Crystal; Space group; Method; Result
Zn₂Rh₃Zr; P-3m1; PBEsol; "elastic stiffness coefficient c33 328.5 GPa; elastic stiffness coefficient c44 62.30 GPa; VRH Poisson's ratio 0.340; longitudinal acoustic velocity (polycrystalline average) 5.326 km/s; transverse acoustic velocity v_T in polycrystalline form 2.626 km/s; θ_D^el 360.4 K"
Y₄AsTe₃; I4/mmm; PBEsol; "elastic stiffness coefficient c33 155.3 GPa; elastic stiffness coefficient c44 16.92 GPa; VRH Poisson's ratio 0.295; longitudinal acoustic velocity (polycrystalline average) 4.292 km/s; transverse acoustic velocity v_T in polycrystalline form 2.314 km/s; θ_D^el 256.0 K"
Bi₂AuRb₂Cs₃; R-3m; LDA; "elastic stiffness coefficient c33 42.01 GPa; elastic stiffness coefficient c44 3.38 GPa; VRH Poisson's ratio 0.340; longitudinal acoustic velocity (polycrystalline average) 2.208 km/s; transverse acoustic velocity v_T in polycrystalline form 1.086 km/s; θ_D^el 106.1 K"
AgZr₂Sc₂; I4/mmm; PBEsol; "elastic stiffness coefficient c33 110.2 GPa; elastic stiffness coefficient c44 51.58 GPa; VRH Poisson's ratio 0.325; longitudinal acoustic velocity (polycrystalline average) 4.675 km/s; transverse acoustic velocity v_T in polycrystalline form 2.380 km/s; θ_D^el 286.9 K"
lithium borocarbide (LiBC); P-6m2; HSE06; "elastic stiffness coefficient c33 211.9 GPa; elastic stiffness coefficient c44 37.79 GPa; VRH Poisson's ratio 0.194"
MoZrO₄; I4₁/amd; PBEsol; "elastic stiffness coefficient c33 542.4 GPa; elastic stiffness coefficient c44 95.33 GPa; maximum atom-resolved spin moment 1.377 Bohr magnetons; VRH Poisson's ratio 0.296; longitudinal acoustic velocity (polycrystalline average) 8.109 km/s; transverse acoustic velocity v_T in polycrystalline form 4.363 km/s"
CoTi₄; I4/m; PBEsol; "elastic stiffness coefficient c33 217.8 GPa; elastic stiffness coefficient c44 50.18 GPa; VRH Poisson's ratio 0.333; longitudinal acoustic velocity (polycrystalline average) 6.080 km/s; transverse acoustic velocity v_T in polycrystalline form 3.041 km/s; θ_D^el 413.3 K"
ZnCoZr; P-62m; PBEsol; "elastic stiffness coefficient c33 166.9 GPa; elastic stiffness coefficient c44 75.59 GPa; VRH Poisson's ratio 0.380; longitudinal acoustic velocity (polycrystalline average) 5.066 km/s; transverse acoustic velocity v_T in polycrystalline form 2.230 km/s; θ_D^el 304.8 K"
YNbN2; P63/mmc; PBEsol; "elastic stiffness coefficient c33 520.8 GPa; elastic stiffness coefficient c44 177.5 GPa; VRH Poisson's ratio 0.226; longitudinal acoustic velocity (polycrystalline average) 8.088 km/s; transverse acoustic velocity v_T in polycrystalline form 4.815 km/s; θ_D^el 695.2 K"
GaCrNbC; P6₃mc; PBEsol; "elastic stiffness coefficient c33 291.4 GPa; elastic stiffness coefficient c44 140.7 GPa; VRH Poisson's ratio 0.264; longitudinal acoustic velocity (polycrystalline average) 6.643 km/s; transverse acoustic velocity v_T in polycrystalline form 3.764 km/s; θ_D^el 536.6 K"
MoCr8; I4/mmm; PBEsol; "elastic stiffness coefficient c33 515.0 GPa; elastic stiffness coefficient c44 101.3 GPa; VRH Poisson's ratio 0.301; longitudinal acoustic velocity (polycrystalline average) 7.443 km/s; transverse acoustic velocity v_T in polycrystalline form 3.970 km/s; θ_D^el 582.3 K"
Au₂Pd₅V; I4/mmm; PBEsol; "elastic stiffness coefficient c33 253.1 GPa; elastic stiffness coefficient c44 85.16 GPa; VRH Poisson's ratio 0.349; longitudinal acoustic velocity (polycrystalline average) 4.629 km/s; transverse acoustic velocity v_T in polycrystalline form 2.228 km/s; θ_D^el 303.0 K"
Al₄CuNi₂Pt; P4mm; PBEsol; "elastic stiffness coefficient c33 199.8 GPa; elastic stiffness coefficient c44 106.7 GPa; VRH Poisson's ratio 0.342; longitudinal acoustic velocity (polycrystalline average) 5.563 km/s; transverse acoustic velocity v_T in polycrystalline form 2.725 km/s; θ_D^el 390.9 K"
Pt₃YAs; I4mm; PBEsol; "elastic stiffness coefficient c33 299.4 GPa; elastic stiffness coefficient c44 52.75 GPa; VRH Poisson's ratio 0.359; longitudinal acoustic velocity (polycrystalline average) 4.202 km/s; transverse acoustic velocity v_T in polycrystalline form 1.968 km/s; θ_D^el 252.0 K"
PtMg₄Si₂; R-3m; PBEsol; "elastic stiffness coefficient c33 165.0 GPa; elastic stiffness coefficient c44 32.57 GPa; VRH Poisson's ratio 0.273; longitudinal acoustic velocity (polycrystalline average) 5.227 km/s; transverse acoustic velocity v_T in polycrystalline form 2.923 km/s; θ_D^el 356.6 K"
MoLaN₂; P4/mmm; r2SCAN; "elastic stiffness coefficient c33 213.3 GPa; elastic stiffness coefficient c44 88.02 GPa; VRH Poisson's ratio 0.242; longitudinal acoustic velocity (polycrystalline average) 6.798 km/s; transverse acoustic velocity v_T in polycrystalline form 3.967 km/s; θ_D^el 538.5 K"
Ir₅Ta₄Hf; P4/mmm; PBEsol; "elastic stiffness coefficient c33 466.8 GPa; elastic stiffness coefficient c44 118.2 GPa; VRH Poisson's ratio 0.340; longitudinal acoustic velocity (polycrystalline average) 4.628 km/s; transverse acoustic velocity v_T in polycrystalline form 2.278 km/s; θ_D^el 303.2 K"
Ti₈Si₂C₃N₃; P-3m1; PBEsol; "elastic stiffness coefficient c33 412.9 GPa; elastic stiffness coefficient c44 180.3 GPa; VRH Poisson's ratio 0.210"
MoNb₄Ge₃; I4/mcm; PBEsol; "elastic stiffness coefficient c33 357.0 GPa; elastic stiffness coefficient c44 89.99 GPa; VRH Poisson's ratio 0.275; longitudinal acoustic velocity (polycrystalline average) 6.264 km/s; transverse acoustic velocity v_T in polycrystalline form 3.491 km/s; θ_D^el 459.5 K"
Ga₆Ir₄Y; I-42m; PBEsol; "elastic stiffness coefficient c33 226.0 GPa; elastic stiffness coefficient c44 34.05 GPa; VRH Poisson's ratio 0.391; longitudinal acoustic velocity (polycrystalline average) 4.277 km/s; transverse acoustic velocity v_T in polycrystalline form 1.813 km/s; θ_D^el 234.2 K"
TiZrHf₂N₄; P3m1; PBEsol; "elastic stiffness coefficient c33 580.5 GPa; elastic stiffness coefficient c44 115.0 GPa; VRH Poisson's ratio 0.256; longitudinal acoustic velocity (polycrystalline average) 6.837 km/s; transverse acoustic velocity v_T in polycrystalline form 3.917 km/s; θ_D^el 582.4 K"
RuTa₈; I4/mmm; PBEsol; "elastic stiffness coefficient c33 291.3 GPa; elastic stiffness coefficient c44 73.73 GPa; VRH Poisson's ratio 0.371; longitudinal acoustic velocity (polycrystalline average) 4.278 km/s; transverse acoustic velocity v_T in polycrystalline form 1.935 km/s; θ_D^el 252.2 K"
Au₄Ta; I4/m; PBEsol; "elastic stiffness coefficient c33 235.2 GPa; elastic stiffness coefficient c44 36.98 GPa; VRH Poisson's ratio 0.425; longitudinal acoustic velocity (polycrystalline average) 3.550 km/s; transverse acoustic velocity v_T in polycrystalline form 1.285 km/s; θ_D^el 169.3 K"
Ni₃Mo₄; P6/mmm; PBEsol; "elastic stiffness coefficient c33 548.9 GPa; elastic stiffness coefficient c44 95.33 GPa; VRH Poisson's ratio 0.331"